Calculated properties

Q: What does HSE06 on r2SCAN geometries give for an H atom (neighbours Zn at 1.62 Å (which has 3 O), In at 2.00 Å (5 O); nearest O at 2.62 and 2.86 Å) at an O vacancy holding one H (charge 0; as H on metal; the missing O was bonded to 2 In and 2 Zn; nearest metals Zn at 1.8 Å, In at 2.1 Å, Zn at 2.5 Å, In at 2.5 Å and Zn at 3.7 Å) in amorphous 3:1:1 indium-gallium-zinc oxide (remark: not checked against measurements; a learned potential made the glass; it may ionize in a larger cell; this form is never the stable one in HSE06)?
A: The ¹H Fermi contact hyperfine coupling is 20.3 MHz, the weakest principal hyperfine coupling to the hydrogen-1 nucleus is 17.9 MHz, the ¹H hyperfine coupling tensor principal component (intermediate in magnitude) is 18.2 MHz and the ¹H hyperfine coupling tensor principal component (largest in magnitude) is 24.7 MHz.

Q: What does r2SCAN+rVV10 give for an antiparallel bilayer of CdCl2 on HfSe2 with its upper layer shifted 1/6 of the cell's long diagonal from AbC CbA stacking (sites lettered from the bottom, anions in capitals, strained to a common lattice, AbC AcB is at 1/3) (remark: not checked against measurements)?
A: The energy difference relative to the AbC AcB stacking configuration is 41.81 meV per unit cell, the interlayer distance between facing atomic planes is 3.460 Å and the electrostatic potential offset between vacuum plateaus (top minus bottom) is 62.5 mV.

Q: What does HSE06 on r2SCAN+rVV10 geometries give for polar o-HfO2 with 6.25% of the cations replaced by Ti ((111) film at -2% biaxial strain, one quasi-random Hf30Ti2O64 cell, uniform polarization reversal through the tetragonal structure) (remark: not checked against measurements)?
A: The ΔEsw (switching barrier) is 46.5 meV per formula unit.

Q: What does r2SCAN meta-GGA give for a Ga atom (with a share of the trapped electrons; neighbours O at 1.88, 1.92 and 1.93 Å; nearest metal Ga at 2.78 Å; 1.42 Å from the defect) at an O vacancy (charge 0; the missing O was bonded to 3 Ga; nearest metals Ga at 1.4 Å, Ga at 1.7 Å, Ga at 2.5 Å, Ga at 3.3 Å and Ga at 3.4 Å) in amorphous form of Ga2O3 (remark: a learned potential made the glass)?
A: The increase in s-electron count within the atomic sphere relative to the same atom without the defect is 0.10.

Task: estimate the HSE06 hybrid DFT result for fluorine interstitial close to the amorphous Al2O3/amorphous InGaZnO4 interface (6.3 Å into the amorphous InGaZnO4 from interface 2, bonded to 2 In at charge +1, bonded to 2 In + 1 Zn at charge -1) (remark: one site in one model; this method missed its lab check).
Answer: one third of the trace of the 17O hyperfine tensor A, atom with the most spin, charge state 0 -76.1 MHz

Task: estimate the RPBE on r2SCAN geometries result for a beryllium-on-nickel substitution in Ni2Al3 [P-3m1, no. 164] (remark: not checked against measurements).
Answer: solution energy of Be relative to bulk Be and bulk Ni 1.32 eV

Q: What does binary-encounter-Bethe (BEB) theory on G0W0 levels//ωB97X-D3(BJ) give for gaseous Hf(vinyl)Cl3 (name: trichloro(vinyl)hafnium) (remark: not checked against measurements)?
A: The maximum of the total ionization cross section σ_ion(E) for electron collisions is 19.3 Å² and the electron energy at the ionization cross section maximum is 70 eV.

Q: What does ωB97X-D3(BJ) give for the gas-phase oxidative addition CoCp(CO) + GeH4 → CoH(GeH3)Cp(CO)?
A: The Co Hirshfeld charge (first reactant) is 0.15 e, the length of the reacting Ge–H bond in the second reactant is 1.53 Å, the Ge-H Mayer BO (reacting bond, reactant 2) is 0.96 and the Hirshfeld charge of the germanium atom in the second reactant is 0.24 e.

Q: What does harmonic transition-state theory on RPBE//rev-vdW-DF2 give for the reaction AlH3(N(CH3)3)* → AlH2(N(CH3)3)* + H* on Al/Ru-terminated RuAl(110) (remark: it probably has a faster way to split)?
A: The log10 kf(200 °C) in s⁻¹ is 12.8, the log10 kf(300 °C) in s⁻¹ is 12.9, the log10 kf(400 °C) in s⁻¹ is 13.0, the log10 of the reverse rate constant in s⁻¹ at 300 °C, per site at unit coverages is 10.0 and the log10 of the reaction probability per incident gas molecule at 300 °C is 0.0.

Q: What does LC-ωPBE-D3(BJ)/SMD//B3LYP-D4 give for the H3PO4-assisted Si(OH)3-NHSiF3 + H2O reaction (aqueous Si–N cleavage, silicon nitride cluster model) (3 further explicit waters, etchant at 1 mol/L, associative path) (remark: this method missed its lab check; in ωB97M-V/SMD it lies below a neighboring minimum, so is no barrier from that side)?
A: The TS2 free energy referenced to the free reactants (H-transfer step, T = 25 °C) is 51.5 kJ/mol and the Gibbs free energy change from the isolated reactants to transition state 3 (silicon–nitrogen bond scission) at 25 °C is 47.3 kJ/mol.

Task: estimate the HSE06 hybrid DFT result for an iron-on-lanthanum substitution in A-La2O3 (with the pure elements as reservoirs) (remark: a hybrid suits this metal reservoir poorly; not checked against measurements).
Answer: formation energy at the VBM for charge state -2 12.54 eV and formation energy at the VBM for charge state -3 17.68 eV

Task: estimate the LAK on r2SCAN geometries result for ZnTe (F-43m) with Cl replacing 1.56% of the Te atoms (2.8×10²⁰ cm⁻³) (periodic array of neutral dopants, at the undoped r2SCAN+rVV10 lattice, no spin-orbit coupling) (remark: not checked against measurements; the band is ill-defined at some k-points).
Answer: zone-folding-corrected Fermi velocity ratio vF(doped)/vF(undoped band) 0.99, Bloch spectral weight of the unfolded band at the Fermi level EF 96 %, Cl-projected weight of the band at EF 1.0 % and projected weight of the undoped band on the atom to be replaced, at the Fermi surface 0.7 %

Q: What does r2SCAN meta-GGA give for an O atom (bonded to 1 In, 2 Ga and 1 Zn at 1.88 to 2.32 Å) in amorphous 1:2:1 indium-gallium-zinc oxide (defect-free, quenched sample 7) (remark: such values missed their lab check; a learned potential made the glass)?
A: The NQCC C_Q for ¹⁷O is 3.19 MHz and the electric field gradient asymmetry parameter is 0.74.

Task: estimate the DFT (PBEsol) result for zirconium-doped wurtzite ZnO (2.08% of the cation sites) with 2.08% compensating cation vacancies (stress-free, one quasi-random Zn46ZrO48 cell, single domain) (remark: not checked against measurements).
Answer: C11 190 GPa, C12 117 GPa, C13 100 GPa, C33 194 GPa and C44 36 GPa

Task: estimate the r2SCAN meta-GGA result for an Al vacancy near the interface of a SiO2 layer on the polar faces of Al0.25Ga0.75N (5.9 Å into the Al0.25Ga0.75N from interface 1, the metal face, (0001), of Al0.25Ga0.75N against SiO2, at a site bonded to 4 N) (remark: one site in one model; a metastable level in HSE06; the defect moves or rebonds away from this site; not converged with the cell's size; a broken-symmetry spin state; the same calculation in HSE06 missed its lab check).
Answer: (+2/+1) charge transition level above the VBM of Al0.25Ga0.75N 0.16 eV

Q: What does rev-vdW-DF2 give for the reaction Ru(CH2CHCHCH2)(PhEt)* → Ru(CH2CHCHCH)(PhEt)* + H* on Ru(10-15) precovered with 5.9 O per nm² (1.69 nm² cell, PhEt: ethylbenzene) (remark: this method missed its lab check on clean surfaces' barriers; the layer rearranges into a higher form than its reference, and a lower one may exist; the search may have missed a lower arrangement of the layer; it binds differently on the clean surface)?
A: The change in apparent activation energy relative to the clean surface, both measured from the gas phase is 1.44 eV.